Calculated properties

[r2SCAN+rVV10] CsZnSb in P6₃/mmc, #194: crystallographic density Dx = 4.97 g/cm^3, energy relative to competing phases = -89 meV atom⁻¹, cohesive energy per atom = 2.26 eV atom⁻¹